Simulation summary

DFT (r2SCAN) predicts that cubic iron disulfide (temperature: 300, carriers: holes, doping: 19) has a rate at which polar phonons scatter holes in the pure crystal at 300 K of 6.7 per ps, a holes' deformation potential of 0.3 eV and an electronic permittivity, as AMSET was given it of 15.1.
DFT-PBEsol predicts that ordered Rb₀.₅Na₀.₅MgF₃ (space group I4mm, no. 107) has a formation energy of -3.2 eV/atom.
time-dependent LDA predicts that TaV₄C₅ (space group I4/m, no. 87) has a main peak of electron energy loss by TDDFT of 26.0 eV.
DFT (r2SCAN) gives BaPdIn₂ (space group Cmcm, no. 63) a net magnetic moment of 0.0 μB/atom.
a learned potential, quasi-harmonic to first order, on a structure that the potential relaxed and DFT didn't predicts that CaIr2SiP (space group I4mm) has a mean linear thermal expansion at 300 K by a learned potential of 8.2 10⁻⁶/K, a mean linear thermal expansion from 300 to 1000 K by a learned potential of 8.9 10⁻⁶/K, a mean Grüneisen parameter at 300 K by a learned potential of 1.74, a thermal pressure coefficient at 300 K by a learned potential of 4.01 MPa/K, a thermal expansion along a at 300 K by a learned potential of 6.4 10⁻⁶/K and a thermal expansion along b at 300 K by a learned potential of 6.4 10⁻⁶/K.
rev-vdW-DF2 gives Sr₂AuN (space group Cmcm, no. 63) a net magnetic moment of 0.0 μB/atom.
DFT (r2SCAN) predicts that Ba₂UO₄Se₂ (space group C2/m, no. 12) has a density of 6.42 g/cm³, an energy above competing phases of 131 meV/atom, a cohesive energy of 5.59 eV/atom and a states at Fermi level of 0.62 per eV per atom.
hybrid DFT (HSE06) gives Ba₃GaS₄Br (space group I4/mcm, no. 140) a calculated band gap of 3.8 eV.